Within rMS-RPBEl, Ta2CrFe3 [R-3m, #166] is found to have a density of states within about 0.4 eV of the Fermi level of 1.106 states/eV per atom, a spin polarisation near the Fermi level of 12.32 % and a largest spin moment on one atom of 1.777 μB.

Within HSEsol, the (010) face of Rb2AgTaS4 [Fddd, #70] (13.5 Å film) is found to have a theoretical smallest direct gap of 2.964 eV.

The (10-10) face of MgCN2 [R-3m, #166] (7.5 Å film) was studied in r2SCAN+rVV10, where its surface energy equals 1.70 J/m².

Within LDA, the (11-20) face of KTlO2 [R-3m, #166] (3.4 Å film) (remark: doubtful: it includes the strain energy of another functional's geometry) is found to have a surface energy of 0.65 J/m².

Within PBEsol, Sr3SnGe2F18 [Immm, #71] is found to have a mean electron effective mass of 0.85 electron masses.

Within r²SCAN, Ti substituting for Zr in cubic BaZrO3 [Pm-3m] (1 in 8) is found to have a lattice constant a of 4.181 Å, a mean distance from the doped site to its 6 nearest neighbours of 2.020 Å and a change in volume per atom of -1.773 %.

The (010) face of Ca3Zn2Si4 [C2/m, #12] (6.1 Å film) was studied in PBEsol (remark: doubtful: the cell's symmetry or starting geometry may have kept it from a lower structure), where its density of states within about 0.2 eV of the Fermi level equals 0.484 states/eV per atom.

Within HSE06, Sc4IrPd3 [P4/mmm, #123] is found to have a density of states within about 0.4 eV of the Fermi level of 0.461 states/eV per atom.

V_H^0 in Hf2PdH2 [I4/mmm, #139] (25-atom cell, from the pure elements) was studied in PET-MAD-S 1.6 (machine-learned potential), where its formation energy equals 0.54 eV.

PtPd2Cu [Cmcm, #63] was studied in r²SCAN, where its density of states within about 0.2 eV of the Fermi level equals 1.445 states/eV per atom.

Ta3Nb2TiC6 [P-1, #2] was studied in SG4, where its density of states within about 0.4 eV of the Fermi level equals 0.337 states/eV per atom.

The (110) face of Y5Cu4Al [P4/mmm, #123] (9.7 Å film) was studied in PBEsol, where its surface energy equals 1.21 J/m².

The (001) face of B-Ta2O5 [C2/c, #15] (13.4 Å film) was studied in LAK (remark: doubtful: it includes the strain energy of another functional's geometry), where its surface energy equals 1.81 J/m².

The (100) face of ZrNbNO3 [P2_1, #4] (5.0 Å film) was studied in HISS, where its theoretical band gap equals 4.19 eV.

Within HSE06, Co2PdNi [P-6m2, #187] is found to have a density of states within about 0.2 eV of the Fermi level of 0.625 states/eV per atom, a spin polarisation near the Fermi level of -64.36 % and a largest spin moment on one atom of 2.131 μB.

Within MACE-MPA-0 (machine-learned potential), the (0001) surface of MgMn2F6 [R-3] (20.3 Å film) (remark: doubtful: the cell's symmetry or starting geometry may have kept it from a lower structure) is found to have a surface energy of 0.58 J/m².